First-principles data

PBEsol on r²SCAN geometries gives a vacancy of Ru in amorphous Ru50Ta50 (mean over sites) (remark: not checked against measurements; a learned potential made the glass; only 2 sites gave a value; sites were chosen for an easy hop of the host's atom) a migration barrier for a neighbouring Ru atom jumping into the vacancy of 0.66 eV.